Computed values

Y4CoO7 [No. 2] was studied in r2SCAN, where its maximum site-projected spin moment equals 2.520 μ_B.

A nanosheet of MgSnS2 (uniaxial ε = +4% along the shortest lattice translation) was studied in LDA (remark: doubtful), where its average electron effective mass equals 0.46 m_e.

SnGe2O6 [C222] was studied in RPBE (remark: doubtful), where its hole eff. mass (directional harmonic avg.) equals 3.863 m_e.

Within PBEsol, HfZr3Ti2N6 [No. 8] ((001)-plane biaxial strain: +1%) is found to have a computed band gap of 0.00 eV.

InAl2AsSb2 [Cm] was studied in PBEsol, where its computed smallest valence-to-conduction band gap at the same k-point equals 0.542 eV.

Within MACE-MPA-0+D3(BJ) (machine-learned potential), HfTi3O8 [No. 71] (uniaxial [010] strain of +1%) is found to have a volume per atom of 11.1 A^3/atom.

ErNi4Ag [No. 216] was studied in PBEsol, where its density equals 10.51 g/cm^3, its ⟨dNN⟩ equals 2.557 Å, its unit-cell parameter a equals 6.857 Å and its average Ag-site bond length (16 nearest neighbors) equals 2.873 Å.

Ge3Si [No. 156] was studied in Tersoff (force field), where its volume per atom equals 21.9 A^3/atom.

Experimentally, unstrained Se (trigonal, P3121) has a highest zone-centre phonon of 29.5 meV (A1 mode, Raman). Within revPBE+D3, t-selenium (uniaxial [11-20] strain of -1.5%) (remark: without LO-TO splitting) is found to have a highest optical phonon frequency at Γ of 212 1/cm.

YSc2InN4 [No. 25] was studied in GW (G0W0@PBE), where its computed smallest valence-to-conduction band gap at the same k-point equals 1.393 eV.

Within PBE, LiYInP2 [No. 47] (remark: doubtful: the k-mesh, or the interpolation on it, may be too coarse) is found to have an average DOS within approximately ±0.2 eV of the Fermi level of 0.306 states/eV per atom.

Within PBEsol, AuCuSn2 [No. 58] is found to have a volume per atom of 20.5 A^3/atom.

Within PBE, K2AuInI6 [No. 123] (at 4 gigapascals) is found to have a volume per atom of 36.7 A^3/atom.

HgCl [I4/mmm] (-2% biaxial strain in the (100) plane) was studied in SevenNet-0+D3(BJ) (machine-learned potential), where its strain energy equals 1.834 meV atom⁻¹ and its average in-plane stress (tensile positive) equals -0.489 GPa.

Within r2SCAN, CsK2Ni2O4 [No. 63] is found to have a magnetization M of 0.11 μ_B/atom.

Experimentally, HfO2 (phase not stated) has a static permittivity of 25 (298 K). hafnium oxide [No. 61] was studied in revPBE, where its static relative permittivity equals 20.8.

RbCuO [No. 139] (initial structure: I4/m) was studied in PBEsol, where its total energy with respect to the I4/mmm structure equals 0.00 meV atom⁻¹.

SnBeS2 [Cm] was studied in PBE+D3(BJ), where its enthalpy of formation equals -0.59 eV/atom.

Within HSE06, Sc5AlN6 [No. 12] is found to have a computed band gap of 1.19 eV.

Within PBE, LaNO4 [No. 141] is found to have a volume per atom of 12.6 A^3/atom.

SmLaSb2Te2 [No. 99] ((100)-plane biaxial strain: -0.75%) was studied in PBEsol, where its average DOS within approximately ±0.2 eV of the Fermi level equals 1.470 states/eV per atom, its spin polarization around the Fermi energy equals 84.93 %, its maximum site-projected spin moment equals 5.317 μ_B, its strain energy equals 0.912 meV atom⁻¹ and its average in-plane stress (tensile positive) equals -0.674 GPa.

Within HSE06, ilmenite-type manganese metastannate ((0001)-plane biaxial strain: +3%) is found to have a magnetization M of 0.00 μ_B/atom.

PtNi5 [No. 47] (-3% [001] uniaxial strain, lateral dimensions fixed) was studied in PBEsol, where its computed band gap equals 0.00 eV.

Ru2Cl3Br3 [No. 6] ((001)-plane biaxial strain: +1%) was studied in PBE+D3(BJ), where its largest Ru–ligand distance in the first coordination shell equals 2.499 Å and its out-of-plane strain normal to (001) equals -0.643 %.

ReRh [No. 123] (uniaxial [110] strain of -1%) was studied in LDA, where its average DOS within approximately ±0.2 eV of the Fermi level equals 0.947 states/eV per atom and its mean Fermi velocity ⟨vF⟩ equals 5.143 10⁵ m/s.

Ge3Si5C4 [Pm] (+0.8% biaxial strain in the (100) plane) was studied in PBE, where its volume per atom equals 13.9 A^3/atom.

PtNiSi3 [No. 62] was studied in PBE, where its enthalpy of formation equals -0.38 eV/atom.

Hf2SnSiO8 [No. 6] was studied in PBEsol, where its enthalpy of formation equals -2.87 eV/atom.

InAlAs2 [No. 38] (keeping the InAlSb2 lattice) was studied in PW91 (remark: doubtful: it relaxed to a cell whose proportions differ from the given one's by over 8%), where its average DOS within approximately ±0.2 eV of the Fermi level equals 0.513 states/eV per atom and its mean Fermi velocity ⟨vF⟩ equals 5.290 10⁵ m/s.

Within PET-OMat-S (machine-learned potential), V2SeS [No. 187] is found to have a volume per atom of 14.5 A^3/atom.

LiAlBiNbO6 [Pm] was studied in WC, where its computed smallest valence-to-conduction band gap at the same k-point equals 2.776 eV.

Within PBEsol, In3AlN4 [P3m1] is found to have a volume per atom of 14.2 A^3/atom.